* In4SSe7Zn2 in R3m: r²SCAN magnetization M 0.00 Bohr magnetons per atom
* MgSi62Tc in R3m: r²SCAN magnetization M 0.00 Bohr magnetons per atom
* Ba2O7PtSi2 in P-42_1m: r²SCAN+rVV10 magnetization M 0.00 Bohr magnetons per atom
* Mg4PoSe3 in R3m: r²SCAN+rVV10 magnetization M 0.00 Bohr magnetons per atom
* BiNi10Se3Ta2 in Amm2: r²SCAN+rVV10 magnetization M 0.00 Bohr magnetons per atom
* Th2N2Po in I4/mmm: r²SCAN magnetization M 0.00 Bohr magnetons per atom
* OZr4 in P6_3/mmc: r²SCAN magnetization M 0.00 Bohr magnetons per atom
* P2Si7Zn in I-4m2: r²SCAN magnetization M 0.00 Bohr magnetons per atom
* CuBS2 in Cmc21: r²SCAN+rVV10 magnetization M 0.00 Bohr magnetons per atom
* Au8Cu2Pd5Zr5 in P2/c: r²SCAN magnetization M 0.00 Bohr magnetons per atom
* GaLaTe2 in R-3m: r²SCAN magnetization M 0.00 Bohr magnetons per atom
* As4BeGa2Si in I-4: r²SCAN magnetization M 0.00 Bohr magnetons per atom